Simulation summary

## CaAg2GeS4 (space group I-42m)
DFT (r2SCAN) results
hydrostatic pressure coefficient of the energy gap: 5.6 meV/GPa
computed band gap volume deformation potential: -0.29 eV
computed rate of change of the minimum vertical gap with the natural logarithm of volume: 2.23 eV
incompressibility K: 52.0 GPa

## C$_{2}$H$_{2}$K$_{2}$N$_{8}$O$_{5}$ (space group Pnna)
r2SCAN+rVV10 results
hydrostatic pressure coefficient of the energy gap: -13.4 meV/GPa
computed band gap volume deformation potential: 0.44 eV
computed rate of change of the minimum vertical gap with the natural logarithm of volume: 0.44 eV
incompressibility K: 32.7 GPa

## SrAgSb (space group P6$_{3}$/mmc)
r2SCAN+rVV10 results
hydrostatic pressure coefficient of the energy gap: -35.0 meV/GPa
computed band gap volume deformation potential: 1.59 eV
incompressibility K: 45.4 GPa

## BaZnO$_{2}$ (space group P3$_{1}$21)
DFT (r2SCAN) results
hydrostatic pressure coefficient of the energy gap: 40.0 meV/GPa
computed band gap volume deformation potential: -3.72 eV
computed rate of change of the minimum vertical gap with the natural logarithm of volume: -3.69 eV
incompressibility K: 93.0 GPa

## Rb2CeCl8 (space group C2/m, No. 12)
r2SCAN+rVV10 results
hydrostatic pressure coefficient of the energy gap: -178 meV/GPa
computed band gap volume deformation potential: 1.13 eV
computed rate of change of the minimum vertical gap with the natural logarithm of volume: 1.10 eV
incompressibility K: 6.3 GPa

## GaSb$_{3}$(PO$_{4}$)$_{6}$ (space group R3)
DFT (r2SCAN) results
hydrostatic pressure coefficient of the energy gap: 99.6 meV/GPa
computed band gap volume deformation potential: -7.19 eV
computed rate of change of the minimum vertical gap with the natural logarithm of volume: -7.55 eV
incompressibility K: 72.2 GPa

## Ba$_{2}$TiTe$_{4}$ (space group P2$_{1}$/m)
r2SCAN+rVV10 results
hydrostatic pressure coefficient of the energy gap: -80.6 meV/GPa
computed band gap volume deformation potential: 1.96 eV
computed rate of change of the minimum vertical gap with the natural logarithm of volume: 1.92 eV
incompressibility K: 24.4 GPa

## Hg(NO$_{3}$)I (space group Pnma)
r2SCAN+rVV10 results
hydrostatic pressure coefficient of the energy gap: -170 meV/GPa
computed band gap volume deformation potential: 2.56 eV
incompressibility K: 15.0 GPa

## Sr$_{5}$B$_{4}$TeO$_{14}$ (space group P4/mnc)
DFT (r2SCAN) results
hydrostatic pressure coefficient of the energy gap: 30.6 meV/GPa
computed band gap volume deformation potential: -2.65 eV
computed rate of change of the minimum vertical gap with the natural logarithm of volume: -3.05 eV
incompressibility K: 86.5 GPa

## C$_{5}$H$_{12}$CuN$_{2}$O$_{4}$ (space group P$\bar{1}$)
r2SCAN+rVV10 results
hydrostatic pressure coefficient of the energy gap: 0.9 meV/GPa
computed band gap volume deformation potential: -0.02 eV
computed rate of change of the minimum vertical gap with the natural logarithm of volume: -0.07 eV
incompressibility K: 16.7 GPa

## CuMnGaSe$_{3}$ (space group Cm)
DFT (r2SCAN) results
hydrostatic pressure coefficient of the energy gap: 64.1 meV/GPa
computed band gap volume deformation potential: -4.00 eV
computed rate of change of the minimum vertical gap with the natural logarithm of volume: -4.00 eV
d ln M/d ln V: 0.16
incompressibility K: 62.4 GPa

## Ca$_{3}$P$_{2}$F (space group C2/c)
DFT (r2SCAN) results
hydrostatic pressure coefficient of the energy gap: -27.1 meV/GPa
computed band gap volume deformation potential: 1.22 eV
computed rate of change of the minimum vertical gap with the natural logarithm of volume: 0.91 eV
incompressibility K: 45.2 GPa